In₃NP₂ [P3m1]
functional: DFT (PBEsol)
volume: 21.9 Å³ per atom